HSE06 gives In2Pt12ZrHf [I4/mmm, #139] (under biaxial strain of +4.5% in the (110) plane, other dimensions fixed) a density of states N(E) averaged over approximately EF ± 0.4 eV of 0.417 states/eV per atom, an energy relative to the unstrained structure of 84.61 meV per atom and a mean in-plane normal stress in the tension-positive convention of 16.49 GPa.